Crystal	Space group	Functional	Electronic DOS in a window of about ±0.4 eV centered on the Fermi energy [states/eV per atom]
Bi8AuNi3	R-3, rhombohedral	DFT (PBEsol)	0.482